Computed values

compound & space group & system & functional & remark & electron effective mass [m_0] & lab value \\
\hline
γ-tellurium dioxide & P2$_1$2$_1$2$_1$ & - & r2SCAN & - & 0.68 & - \\
Tl$_2$VSCl$_5$ & I4mm & in the Tl$_2$TaSCl$_5$ lattice & r2SCAN & - & 1.98 & - \\
rutile titania & - & - & PBEsol & doubtful & 0.83 & TiO2 (anatase, I41/amd): electron mass 1 m_e (smallest effective mass, slightly oxygen-deficient) \\
PtN2 & Pa-3 & -0.8% biaxial strain in the (001) plane & HISS & doubtful & 0.62 & - \\